Computed values

Q: What does PET-OMat-S+D3(BJ) (machine-learned potential) give for neutral antisite S on the Se sublattice (S_Se) in HfSSe (space group P2/m) (24-atom supercell, referenced to the pure elements)?
A: The formation energy is -0.55 eV.

Task: estimate the PET-OMAD-S (machine-learned potential) result for a neutral Al vacancy (site 4 of 5) in WMoAl10 (space group P312) (36-atom cell, from the pure elements).
Answer: formation energy 1.57 eV

Q: What does PET-OMat-S (machine-learned potential) give for neutral antisite Hf on the Zr sublattice (Hf_Zr) in HfZrN2 (space group P4/mmm) (32-atom supercell, referenced to the pure elements)?
A: The formation energy is -0.04 eV.

Task: estimate the AM05 result for a neutral vacant Si site (Va_Si) (site 3 of 6) in Si2CGe (space group P3m1) (36-atom supercell, referenced to the pure elements) (remark: doubtful: it includes the strain energy of another functional's geometry).
Answer: formation energy -1.96 eV

Q: What does r2SCAN+D3(BJ) give for a neutral vacant Mo site (Va_Mo) (site 1 of 3) in Mo3WS4Se4 (space group P3m1) (36-atom supercell, referenced to the pure elements)?
A: The formation energy is 6.08 eV.

Q: What does DFT-PBE give for a neutral vacant O site (Va_O) (site 2 of 4) in HfSi3O8 (space group C2) (24-atom supercell, referenced to the pure elements) (remark: doubtful: it includes the strain energy of another functional's geometry)?
A: The formation energy is 5.11 eV.

Q: What does DFT-PBEsol give for a neutral vacant Lu site (Va_Lu) in cubic LuH2 (24-atom supercell, H-rich conditions)?
A: The formation energy is 1.50 eV.

Q: What does DFT-PBE give for a neutral vacant Ge site (Va_Ge) in GeSi4 (space group C2) (30-atom supercell, Ge-rich conditions) (remark: doubtful: it includes the strain energy of another functional's geometry)?
A: The formation energy is 3.44 eV.